Within r²SCAN shifted to the HSE06 gap, B<sub>2</sub>Na<sub>2</sub>Se<sub>7</sub> (C2/c, No. 15) is found to have a calculated onset–gap separation (E<sub>onset</sub> − E<sub>gap</sub>) of 0.25 eV, a threshold energy for direct absorption of 10 per micrometer of 3.08 eV, a direct absorption coefficient at 589 nm of 0.00 per μm and a maximum theoretical PV efficiency for a 0.5-micrometer-thick absorber (direct absorption only) of 7.6 %.
Within r²SCAN+rVV10 shifted to the HSE06 gap, SbSe<sub>3</sub>Y (P2<sub>1</sub>/m, No. 11) is found to have a calculated onset–gap separation (E<sub>onset</sub> − E<sub>gap</sub>) of 0.42 eV, a threshold energy for direct absorption of 10 per micrometer of 2.54 eV, a direct absorption coefficient at 589 nm of 3.6 per μm and a maximum theoretical PV efficiency for a 0.5-micrometer-thick absorber (direct absorption only) of 19.4 %.
Within r²SCAN+rVV10 shifted to the HSE06 gap, As<sub>5</sub>ISr<sub>8</sub> (I-4, No. 82) is found to have a calculated onset–gap separation (E<sub>onset</sub> − E<sub>gap</sub>) of 0.04 eV, a threshold energy for direct absorption of 10 per micrometer of 2.43 eV, a direct absorption coefficient at 589 nm of 0.00 per μm and a maximum theoretical PV efficiency for a 0.5-micrometer-thick absorber (direct absorption only) of 18.9 %.
Within r²SCAN shifted to the HSE06 gap, EuIO<sub>9</sub>V<sub>2</sub> (Pbcm, No. 57) is found to have a calculated onset–gap separation (E<sub>onset</sub> − E<sub>gap</sub>) of 0.01 eV, a threshold energy for direct absorption of 10 per micrometer of 2.83 eV, a direct absorption coefficient at 589 nm of 0.00 per μm and a maximum theoretical PV efficiency for a 0.5-micrometer-thick absorber (direct absorption only) of 8.5 %.
Within r²SCAN+U shifted to the HSE06 gap, Ba<sub>3</sub>O<sub>12</sub>U<sub>4</sub> (C2/m, No. 12) is found to have a calculated onset–gap separation (E<sub>onset</sub> − E<sub>gap</sub>) of 0.02 eV, a threshold energy for direct absorption of 10 per micrometer of 2.50 eV, a direct absorption coefficient at 589 nm of 0.00 per μm and a maximum theoretical PV efficiency for a 0.5-micrometer-thick absorber (direct absorption only) of 15.1 %.
Within r²SCAN+rVV10 shifted to the HSE06 gap, Ag<sub>2</sub>Se<sub>3</sub>Sn (Cmc2<sub>1</sub>, No. 36) is found to have a calculated onset–gap separation (E<sub>onset</sub> − E<sub>gap</sub>) of 0.02 eV, a threshold energy for direct absorption of 10 per micrometer of 1.71 eV, a direct absorption coefficient at 589 nm of 16 per μm and a maximum theoretical PV efficiency for a 0.5-micrometer-thick absorber (direct absorption only) of 22.7 %.
Within r²SCAN+U shifted to the HSE06 gap, B<sub>2</sub>CaO<sub>6</sub>V (P-1, No. 2) is found to have a calculated onset–gap separation (E<sub>onset</sub> − E<sub>gap</sub>) of 0.32 eV, a threshold energy for direct absorption of 10 per micrometer of 4.24 eV, a direct absorption coefficient at 589 nm of 0.00 per μm and a maximum theoretical PV efficiency for a 0.5-micrometer-thick absorber (direct absorption only) of 3.8 %.
F<sub>9</sub>In<sub>2</sub>Nb<sub>3</sub> (C2/m, No. 12) was studied in r²SCAN shifted to the HSE06 gap, where its calculated onset–gap separation (E<sub>onset</sub> − E<sub>gap</sub>) equals 0.02 eV, its threshold energy for direct absorption of 10 per micrometer equals 2.09 eV, its direct absorption coefficient at 589 nm equals 25 per μm and its maximum theoretical PV efficiency for a 0.5-micrometer-thick absorber (direct absorption only) equals 12.3 %.
Ag<sub>2</sub>BiLaO<sub>2</sub>Se<sub>2</sub> (P4mm, No. 99) was studied in r²SCAN shifted to the HSE06 gap, where its calculated onset–gap separation (E<sub>onset</sub> − E<sub>gap</sub>) equals 0.17 eV, its threshold energy for direct absorption of 10 per micrometer equals 2.61 eV, its direct absorption coefficient at 589 nm equals 3.9 per μm and its maximum theoretical PV efficiency for a 0.5-micrometer-thick absorber (direct absorption only) equals 26.7 %.
arsenopyrite-type RuSbTe was studied in r²SCAN shifted to the HSE06 gap, where its calculated onset–gap separation (E<sub>onset</sub> − E<sub>gap</sub>) equals 0.40 eV, its threshold energy for direct absorption of 10 per micrometer equals 1.64 eV, its direct absorption coefficient at 589 nm equals 28 per μm and its maximum theoretical PV efficiency for a 0.5-micrometer-thick absorber (direct absorption only) equals 22.5 %.
Br<sub>7</sub>Pa<sub>3</sub>Te (P3m1, No. 156) was studied in r²SCAN+rVV10 shifted to the HSE06 gap, where its calculated onset–gap separation (E<sub>onset</sub> − E<sub>gap</sub>) equals 0.03 eV, its threshold energy for direct absorption of 10 per micrometer equals 0.94 eV, its direct absorption coefficient at 589 nm equals 13 per μm and its maximum theoretical PV efficiency for a 0.5-micrometer-thick absorber (direct absorption only) equals 20.4 %.
Ba<sub>2</sub>ScTe<sub>5</sub>Y (Cmc2<sub>1</sub>, No. 36) was studied in r²SCAN+rVV10 shifted to the HSE06 gap, where its calculated onset–gap separation (E<sub>onset</sub> − E<sub>gap</sub>) equals 0.58 eV, its threshold energy for direct absorption of 10 per micrometer equals 2.54 eV, its direct absorption coefficient at 589 nm equals 0.42 per μm and its maximum theoretical PV efficiency for a 0.5-micrometer-thick absorber (direct absorption only) equals 14.3 %.